DFT results

| Formula | System | Functional | Remark | Result |
|---|---|---|---|---|
| N on O's site with added F near the interface of amorphous Al2O3 on amorphous InGaZnO4 | 2.5 Å into the amorphous InGaZnO4 from interface 1 | r²SCAN | one site in one model; a metastable level in HSE06; the glass itself may hold the carrier; includes a wider rearrangement of the stack; an unsure charge correction; the same calculation in HSE06 missed its lab check | 0/-1 CTL referenced to the VBM of amorphous InGaZnO4 0.72 eV; -1/-2 CTL referenced to the VBM of amorphous InGaZnO4 0.74 eV |
| oxygen vacancy near the a-SiO2/a-InGaZnO4 interface (model 2) | interface 2, depth 5.5 Å into a-InGaZnO4, CN(Ga) = 3, CN(In) = 1 | TASK | one site in one model; a metastable level in HSE06; the glass itself may hold the carrier; not converged with the cell's size; the same calculation in HSE06 missed its lab check | +1/0 CTL referenced to the VBM of amorphous InGaZnO4 2.21 eV |
| near-interfacial V_O in an amorphous HfO2/InGaZnO4 bilayer, both layers amorphous | 4.0 Å deep in the a-InGaZnO4 layer measured from interface 1, bonded to 3 Ga | HSE | one site in one model; one charge is only metastable; the glass itself may hold the carrier; includes a wider rearrangement of the stack; not converged with the cell's size; a lower structure may be missing; this method missed its lab check | +2/+1 CTL referenced to the VBM of amorphous InGaZnO4 3.56 eV; E_C − E_t (+2/+1, a-InGaZnO4) -0.93 eV; +2/+1 CTL referenced to the VBM of amorphous HfO2 3.31 eV; E_C − E_t (+2/+1, a-HfO2) 2.24 eV; +2/0 CTL referenced to the VBM of amorphous InGaZnO4 2.80 eV; E_C − E_t (+2/0, a-InGaZnO4) -0.18 eV |